compound	symmetry	system	functional	V/N [A^3/atom]
Co3NiIn6	P3m1	no spin	r2SCAN	17.4